DFT results

According to r2SCAN, SnZnCu$_{2}$TeSe$_{3}$ (Cm) has an enthalpy of formation of -0.4 eV per atom. At the HSE06 level, Sn$_{15}$HfSr$_{16}$O$_{48}$ (I4/m) shows a volume of 13 Å3/atom. According to r2SCAN, CdAl4As4S (Cm) has an ε$_{∞}$ (r2SCAN) of 7.72. According to r2SCAN, InMg$_{3}$La$_{4}$ (R$\bar{3}$m) has a mean E$_{vac}$ for a set of vacancies of 1.16 eV. At the the study of a defect (r²SCAN, against HSE06's band edges, with one trapped carrier's self-interaction removed) level, strontium on the zirconium site (SrZr) in ordered Zr$_{0.75}$Ti$_{0.25}$O$_{2}$ (I$\bar{4}$2m) shows a formation energy of the defect with the Fermi level at mid-gap, under growth conditions that favour it of 1.04 eV. At the r²SCAN+rVV10 level, the Al$_{2}$BeSiN$_{4}$ (102) surface (I$\bar{4}$2m) shows a surface energy per unit area of 2.8 J/m2. At the r2SCAN level, Ni12Pt2Si7 (P-6) shows a bulk modulus K of 215 GPa. At the r2SCAN level, the Hf$_{2}$YN$_{3}$ (10$\bar{1}$0) surface (P6$_{3}$mc) shows a surface energy per unit area of 1.9 J/m2.